Mg substitutional at the Se site of freestanding single-layer 2H-WSe2
functional: r²SCAN+rVV10
remark: a lower bound, as the guest's own compounds aren't counted; not checked against measurements
formation energy when neutral (W-rich, with Mg from hcp Mg): 2.41 eV
formation energy when neutral (Se-rich, with Mg from hcp Mg): 3.22 eV

CF on S's site in free-standing monolayer 2H-WS2
functional: rev-vdW-DF2
remark: not checked against measurements
formation energy when neutral (from graphite, F2 gas and α-S): 0.60 eV

substitutional Ru on the N site (Ru_N) in freestanding monolayer h-BN
functional: rev-vdW-DF2
remark: depends on the cell's size; a lower bound, as the guest's own compounds aren't counted; not checked against measurements
formation energy when neutral (B-rich, with Ru from hcp Ru): 5.72 eV
formation energy when neutral (N-rich, with Ru from hcp Ru): 8.27 eV

Ni adatom, S side, on free-standing monolayer Janus 2H-MoSSe
functional: r²SCAN+rVV10
remark: not checked against measurements
formation energy when neutral (from fcc Ni): 1.50 eV

Mn_Mo–H_ad defect pair in a free-standing trigonal-prismatic (2H) MoTe2 monolayer
functional: hybrid DFT (HSE06)
remark: the same atoms are lower as another defect; a hybrid suits the metal reservoir poorly; not checked against measurements
formation energy when neutral (from α-Mn, H2 gas and bcc Mo): 1.72 eV

silicon ad-atom on a free-standing WSi2N4 sheet one layer thick
functional: hybrid DFT (HSE06)
remark: not checked against measurements
formation energy when neutral (from diamond-structure Si): 4.07 eV

As substitutional at the Se site of freestanding single-layer GaSe
functional: rev-vdW-DF2
remark: a lower bound, as the guest's own compounds aren't counted; not checked against measurements
formation energy when neutral (Ga-rich, with As from solid As): 0.63 eV
formation energy when neutral (Se-rich, with As from solid As): 1.68 eV

Al on Ge's site in free-standing monolayer GeSe (puckered)
functional: r²SCAN+rVV10
remark: a lower bound, as the guest's own compounds aren't counted; not checked against measurements
formation energy when neutral (Ge-rich, with Al from fcc Al): -0.59 eV
formation energy when neutral (Se-rich, with Al from fcc Al): -0.76 eV

an adatom of Zr on free-standing monolayer 2H-MoSe2
functional: r²SCAN+rVV10
remark: the same atoms are lower as another defect; not checked against measurements
formation energy when neutral (from hcp Zr): 3.56 eV

Ni substitutional at the S site of freestanding single-layer 1T-HfS2
functional: hybrid DFT (HSE06)
remark: a hybrid suits the metal reservoir poorly; not checked against measurements
formation energy when neutral (from fcc Ni and α-S): 4.11 eV

substitutional Si on the Se site in a freestanding pentagonal PdSe2 monolayer
functional: r²SCAN+rVV10
remark: not checked against measurements
formation energy when neutral (from diamond-structure Si and solid Se): 0.65 eV

NO substituting for Se in freestanding single-layer InSe
functional: r²SCAN+rVV10
remark: a lower bound, as the guest's own compounds aren't counted; not checked against measurements
formation energy when neutral (In-rich, with N from N2 gas and O from O2 gas): -0.20 eV
formation energy when neutral (Se-rich, with N from N2 gas and O from O2 gas): 1.00 eV

CH on Se's site in free-standing monolayer 1T-ZrSe2
functional: hybrid DFT (HSE06)
remark: depends on the cell's size; not checked against measurements
formation energy when neutral (from graphite, H2 gas and solid Se): 3.30 eV

substitutional Te on the Se site of freestanding single-layer Janus WSSe (2H phase)
functional: r²SCAN+rVV10
remark: not checked against measurements
formation energy when neutral (from solid Te and solid Se): 1.00 eV

substitutional Se on the S site in a freestanding pentagonal PdS2 monolayer
functional: r²SCAN+rVV10
remark: not checked against measurements
formation energy when neutral (from solid Se and α-S): 0.12 eV

Co substitutional at the Zr site of freestanding single-layer 1T-ZrS2
functional: rev-vdW-DF2
remark: a lower bound, as the guest's own compounds aren't counted; not checked against measurements
formation energy when neutral (Zr-rich, with Co from hcp Co): 5.42 eV
formation energy when neutral (S-rich, with Co from hcp Co): 0.72 eV